Computed values

compound & space group & theory & atomic volume [Å³/atom] \\
\hline
RaHfSeS₂ & Ima2, orthorhombic & r2SCAN+rVV10 & 26 \\
Cs₂Nb₃TcO₁₂ & Pmn2₁, orthorhombic & r2SCAN & 16 \\